r2SCAN with HSE06 band edges predicts that a S atom occupying an O lattice site in zircon-type ErPO<sub>4</sub> (remark: further charges may be stable; 4f levels left out) has a transition level above valence band (0/-2) of 6.26 eV and a transition level below conduction band (0/-2) of 1.82 eV.

hybrid DFT (HSE06) predicts that calcium ferrite-type CaAl<sub>2</sub>O<sub>4</sub>(100) surface (top layer Ca, then O, from the bulk band edges) has an ionization energy of 5.65 eV.

DFT (r2SCAN) gives a (1 1 0)-oriented cesium yttrium pyrophosphate surface (P21/c) (terminated by O over CsO and Cs, from the bulk band edges) an ionization energy of 6.62 eV.

r2SCAN with HSE06 band edges gives a La-on-Ba antisite in Ba<sub>2</sub>LaSbO<sub>6</sub> (R-3) (remark: further charges may be stable) a transition level above valence band (+1/-1) of 4.38 eV and a transition level below conduction band (+1/-1) of 1.48 eV.